Calculated properties

Formula & Space group & System & Method & Cell parameter a [Å] & Cell length c [Å] & Average of the 13 shortest interatomic distances from the doping site [Å] & Relative change in volume per atom [%] \\
\hline
Co$_4$GeSi$_3$ & R3 & Ni at the Co position (next to 6 Co, 1 Ge and 6 Si), 1 out of 16 & PBEsol & 6.258 & 7.726 & 2.546 & 0.248 \\